Computed values

Crystal & Space group & Case & Functional & Result \\
\hline
rhombohedral Pb2Si3 & R-3m & - & DFT (PBEsol) & electronic density of states near the Fermi level (within about 0.2 eV) 0.097 states/eV per atom; isotropic shear modulus μ (Hill approximation) 27.74 GPa; Young's modulus (Voigt–Reuss–Hill average) 70.70 GPa; elastic stiffness c11 93.53 GPa; elastic stiffness c12 36.13 GPa; elastic stiffness c13 27.73 GPa \\
hexagonal W2GaC & P63/mmc & external pressure of 1.5 GPa & MS-PBEl & electronic density of states near the Fermi level (within about 0.2 eV) 0.518 states/eV per atom \\
rhombohedral LaCu3 & R-3m & - & r2SCAN+SOC & electronic density of states near the Fermi level (within about 0.2 eV) 0.607 states/eV per atom; average Fermi velocity 4.403 10⁵ m/s \\
Y2ZnAl6 & C2/m & - & HISS & electronic density of states near the Fermi level (within about 0.2 eV) 0.224 states/eV per atom \\
rock salt scandium monoselenide & Fm-3m & (001) in-plane biaxial strain of -1% & DFT (r2SCAN) & electronic density of states near the Fermi level (within about 0.2 eV) 0.587 states/eV per atom; average Fermi velocity 6.746 10⁵ m/s; elastic strain energy 3.069 meV atom⁻¹; average in-plane stress (tensile positive) -2.500 GPa \\
monoclinic Zr2P2O & C2/m & - & r2SCAN+SOC & electronic density of states near the Fermi level (within about 0.2 eV) 0.147 states/eV per atom \\
tetragonal V3Pd2 & I4/mmm & at the lattice parameters of V3Au2 & r2SCAN+SOC & electronic density of states near the Fermi level (within about 0.2 eV) 0.909 states/eV per atom \\
C11b Ti2Pd & - & [100] axis strained uniaxially by -0.75% & hybrid DFT (HSE06) & electronic density of states near the Fermi level (within about 0.2 eV) 0.472 states/eV per atom; average Fermi velocity 5.656 10⁵ m/s; elastic strain energy 0.530 meV atom⁻¹; axial stress under uniaxial loading (tensile positive) -1.416 GPa \\
tetragonal Ag5Al & P4/mmm & external pressure of 3 GPa & DFT (r2SCAN) & electronic density of states near the Fermi level (within about 0.2 eV) 0.268 states/eV per atom \\
orthorhombic V5Pd & Cmmm & -2.25% strain along the [001] axis, no transverse cell relaxation & MS-B86bl & electronic density of states near the Fermi level (within about 0.2 eV) 0.871 states/eV per atom \\
Zr3Ru & Immm & - & DFT (r2SCAN) & electronic density of states near the Fermi level (within about 0.2 eV) 0.923 states/eV per atom; average Fermi velocity 3.393 10⁵ m/s \\
ZrTa2C & Cmmm & - & hybrid DFT (HSE06) & electronic density of states near the Fermi level (within about 0.2 eV) 0.475 states/eV per atom; average Fermi velocity 4.389 10⁵ m/s \\